SCAN predicts that monoclinic C<sub>2</sub>H<sub>5</sub>O<sub>3</sub>Re in P2<sub>1</sub>/c, #14 (under 1.5 GPa pressure) (remark: doubtful) has a hole mass (harmonic mean over directions) of 6.016 m_e.
r2SCAN meta-GGA predicts that trigonal TaNb<sub>3</sub>Ni<sub>8</sub> in P3m1, #156 (under biaxial strain of +0.5% in the (10-10) plane) has a calculated band gap of 0.00 eV.
TASK predicts that monoclinic ZrPt<sub>2</sub>S<sub>6</sub> in C2/m, #12 (uniaxial [010] strain of -0.5%) has a calculated smallest direct gap of 1.703 eV.
DFT (PBEsol) gives hexagonal PtNi<sub>7</sub> in P-6m2, #187 (lattice fixed to that of CoNi<sub>7</sub>) a density of states within about 0.2 eV of the Fermi level of 1.780 states/eV per atom, a spin polarisation near the Fermi level of -76.98 %, a largest spin moment on one atom of 0.679 μB, a magnetocrystalline anisotropy (positive for an easy axis) of 0.023 meV/atom, a magnetocrystalline anisotropy per volume (positive for an easy axis) of 0.349 MJ/m³ and an orbital moment of the most magnetic element of 0.033 μB.
PET-MAD-S 1.6 (machine-learned potential) predicts that cubic Ca<sub>6</sub>Si<sub>2</sub>NF in Fm-3m, #225 has a volume of 21.6 Å³ per atom.
DFT (PBEsol) gives tetragonal SrCaCoMoO<sub>6</sub> in I-4, #82 (remark: doubtful: two programs disagree under PBEsol) a spin polarisation near the Fermi level of -69.71 %.
DFT (PBEsol) predicts that Sr2CrNbO6 in Fm-3m (no spin) has a volume of 11.8 Å³ per atom.
r2SCAN+D3(BJ) predicts that tetragonal RuBi<sub>4</sub>Br<sub>2</sub> in I4/m, #87 (under biaxial strain of +2% in the (110) plane) has a lattice constant c of 6.919 Å, a mean distance to the nearest neighbour of 2.872 Å, a shortest distance from Ru to its first shell of neighbours of 2.768 Å and a longest distance from Ru to its first shell of neighbours of 2.933 Å.